r²SCAN gives the (103) surface of YZrAs in I4/mmm (ending in Zr over As) a work function of 3.41 eV.
r²SCAN gives the (110) VAl10 surface in Fd-3m, no. 227 (terminated by 3 Al (out of 5 Al), with VAl beneath) a work function of 4.25 eV.
r²SCAN gives the (0001) surface of SrPt3Al2 in P6/mmm (ending in SrAl2 over 3 Pt) a work function of 3.87 eV.
r²SCAN predicts that the (100) L21 Ru2FeSn surface (terminated by half a plane of Ru, with FeSn beneath) has a work function of 4.18 eV.
r²SCAN gives the (111) C15 ZrCo2 surface in Fd-3m, no. 227 (terminated by half a plane of Zr, with 3 Co beneath) a work function of 3.28 eV.
r²SCAN gives the (10-3) surface of CuAl in P21/m (ending in CuAl over CuAl) a work function of 4.62 eV.
r²SCAN predicts that the (150) SmMnSi2 surface in Cmcm, no. 63 (Mn-terminated, with 2 Si beneath) has a work function of 3.81 eV.
r²SCAN predicts that the (110) MgCu2-type lanthanum dialuminide surface (Al-terminated, with LaAl beneath) has a work function of 4.17 eV.
r²SCAN gives the (001) surface of La2Ru2Ga3 in P-1 (ending in Ga over La) a work function of 3.85 eV.
r²SCAN gives the (110) surface of Y5Al3C4 in P4/mbm (ending in Al over C) a work function of 3.63 eV.
r²SCAN gives the (0001) PtAgB surface in R-3m, no. 166 (Ag-terminated, with Pt beneath) a work function of 3.60 eV.
r²SCAN predicts that the (10-1) VNi4P16 surface in C2/c, no. 15 (P-terminated, with Ni and 3 P beneath) has a work function of 5.08 eV.
r²SCAN gives the (100) surface of VAuAl in P4/nmm (ending in half a plane of VAuAl over VAuAl) a work function of 4.00 eV.
r²SCAN gives the (10-11) YIr3B2 surface in P6/mmm, no. 191 (Ir-terminated, with B beneath) a work function of 4.51 eV.
r²SCAN predicts that the (100) Nb2FeB2 surface in P4/mbm, no. 127 (terminated by half a plane of Fe, with B beneath) has a work function of 4.33 eV.
r²SCAN predicts that the (110) Ni3VTe2Se2 surface in Cmm2, no. 35 (terminated by half a plane of Ni, with Te beneath) has a work function of 4.91 eV.
r²SCAN predicts that the (100) HfTaC2 surface in P4/mmm, no. 123 (terminated by half a plane of TaC, with HfC beneath) has a work function of 3.80 eV.
r²SCAN gives the (100) surface of CaNiGe in P4/nmm (ending in CaNiGe over CaNiGe) a work function of 3.26 eV.
r²SCAN predicts that the (310) surface of YNi2B2 in C2/c (ending in NiB2 over Y) has a work function of 3.93 eV.
r²SCAN predicts that the (101) surface of B19 TiAu in Pmma (ending in half a plane of Au over Au) has a work function of 4.55 eV.
r²SCAN gives the (0001) ordered Mg0.25Zn0.75 surface in R-3m, no. 166 (terminated by 3 Zn, with Mg beneath) a work function of 4.58 eV.
r²SCAN predicts that the (001) surface of Y2PdAl8 in P4/mmm (ending in 2 Al over Pd) has a work function of 3.70 eV.
r²SCAN gives the (011) MnFeAl12 surface in Amm2, no. 38 (Al-terminated, with 2 Al, 2 Al, Al and Fe beneath) a work function of 4.16 eV.
r²SCAN predicts that the (104) Sc4Pd3Zn surface in P4/mmm, no. 123 (Sc4Pd3Zn-terminated, with Sc4Pd3Zn beneath) has a work function of 3.63 eV.
r²SCAN gives the (001) surface of Sr2Au3Si in Pmm2 (ending in Au over Sr) a work function of 3.95 eV.
r²SCAN gives the (100) FeSnRuO6 surface in P4_2nm, no. 102 (terminated by 3 O, with FeSnRu beneath) a work function of 6.50 eV.
r²SCAN+rVV10 gives the (001) SrPdPtBi2 surface in P2_1/m, no. 11 (terminated by half a plane of Sr, with Pd beneath) a work function of 2.56 eV.
r²SCAN predicts that the (111) surface of Co3InN in Pm-3m (ending in half a plane of N over Co3In) has a work function of 4.74 eV.
r²SCAN gives the (100) Sc3As2 surface in Pnma, no. 62 (Sc-terminated, with As and Sc beneath) a work function of 3.14 eV.
r²SCAN predicts that a (100) slab of linnaeite (tricobalt tetrasulfide) (terminated by half a plane of Co, with 2 S beneath) has a work function of 5.38 eV.
r²SCAN predicts that the (10-11) TiMoC2 surface in R-3m, no. 166 (terminated by half a plane of C, with Mo beneath) has a work function of 4.97 eV.
r²SCAN gives the (111) Ru3Sn7 surface in Im-3m, no. 229 (Sn-terminated, with Ru3Sn3 beneath) a work function of 4.32 eV.